crystal, symmetry, case, functional, remark, "lattice thermal conductivity suppression (1 − κL/κL,0) at 300 K [%]", increase in inverse thermal conductivity at 300 K [m K/kW]
α-Al2O3, R-3c, "P in an interstitial position (P_i), q = -1, defect density 1×10²⁰ cm⁻³, without phonon-carrier scattering, orientational average", r2SCAN + T-matrix and Boltzmann transport, this method missed its lab check on dopants that give free carriers; the defect's scattering is probably a little low, 38, 15
cubic BN, F-43m, "Cl-for-N substitution (Cl_N), charge state 0, 1×10²⁰ defects per cm³", PBEsol (partly with r2SCAN force constants) + T-matrix and Boltzmann transport, "the same calculation in r2SCAN missed its lab check; from a small supercell, whose images affect the defect strongly", 59, 1.6
wurtzite InN, P63mc, "interstitial O, charge +1, 1 unpaired electron, no free-carrier scattering, 1e20 defects/cm³, averaged over directions", PBEsol (partly with r2SCAN force constants) + T-matrix and Boltzmann transport, "the same calculation in r2SCAN missed its lab check on dopants that give free carriers; the defect's scattering is probably a little low; leaves out scattering by the defect's spin or reorientation; from a small supercell, whose images affect the defect strongly; the host's gap nearly or wholly closes in this functional; rough, as an atom is too loosely held to be harmonic", 56, 11
2H-AlN, -, "Cr-for-Al substitution (Cr_Al), charge state -1, 4 unpaired electrons, free-carrier scattering neglected, defect concentration 1 × 10²⁰ cm⁻³, directionally averaged", PBEsol (partly with r2SCAN force constants) + T-matrix and Boltzmann transport, the same calculation in r2SCAN missed its lab check on dopants that give free carriers; the defect's scattering is probably a little low; leaves out scattering by the defect's spin or reorientation; sensitive to a small gap between the defect's levels, 63, 5.5
zinc-blende ZnSe, F-43m, "P-for-Se substitution (P_Se), q = -1, n_def = 1 × 10²⁰ cm⁻³, no scattering by free carriers", PBEsol (partly with r2SCAN force constants) + T-matrix and Boltzmann transport, the same calculation in r2SCAN missed its lab check on dopants that give free carriers; the defect's scattering is probably a little low, 9.5, 5.8
corundum-type Ga2O3, -, "Si in an interstitial position (Si_i), q = +4, defect density 1×10²⁰ cm⁻³, without phonon-carrier scattering, orientational average", r2SCAN + T-matrix and Boltzmann transport, this method missed its lab check on dopants that give free carriers; the defect's scattering is probably a little low, 28, 24
rutile GeO2, -, "B in an interstitial position (B_i), q = +3, defect density 1×10²⁰ cm⁻³, without phonon-carrier scattering, orientational average", r2SCAN + T-matrix and Boltzmann transport, this method missed its lab check on dopants that give free carriers; the defect's scattering is probably a little low, 31, 8.3
rhombohedral ZnInGaO4, R3m, "Ce-for-In substitution (Ce_In), ordered cell, q = +1, no phonon-electron scattering, n_def = 1e20 cm⁻³, isotropic average", r2SCAN + T-matrix and Boltzmann transport, "this method missed its lab check on dopants that give free carriers; the defect's scattering is probably a little low; the real, disordered material conducts heat much less well; probably a little high, from the phonon mesh", 7.8, 3.5
4H-SiC, P63mc, "Nb on Si's site, 4H polytype, quasi-cubic (k) Si site, neutral, 1 unpaired electron, 1e20 defects/cm³, averaged over directions", HSE06 (partly with r2SCAN force constants) + T-matrix and Boltzmann transport, "the same calculation in r2SCAN missed its lab check; leaves out scattering by the defect's spin or reorientation; rough, as its electronic state depends on the k-points; the force constants are rough", 73, 5.6
monoclinic HfO2, -, "Mg in an interstitial position (Mg_i), q = +2, defect density 1×10²⁰ cm⁻³, without phonon-carrier scattering, orientational average", r2SCAN + T-matrix and Boltzmann transport, this method missed its lab check on dopants that give free carriers; the defect's scattering is probably a little low; the host's anharmonic force constants fit less well than usual, 18, 17
c-In2O3, -, "Fe-for-In substitution (Fe_In), S6 In site, charge state +1, 4 unpaired electrons, phonon scattering by free carriers neglected, 1e20 cm⁻³ defects", r2SCAN + T-matrix and Boltzmann transport, this method missed its lab check on dopants that give free carriers; the defect's scattering is probably a little low; leaves out scattering by the defect's spin or reorientation; the change in the bonds probably reaches beyond the atoms calculated, 10, 8.5
zinc-blende GaSb, F-43m, "Al in an interstitial position (Al_i), q = +1, n_def = 1 × 10²⁰ cm⁻³, no scattering by free carriers", r2SCAN + T-matrix and Boltzmann transport, this method missed its lab check on dopants that give free carriers; the defect's scattering is probably a little low, 43, 21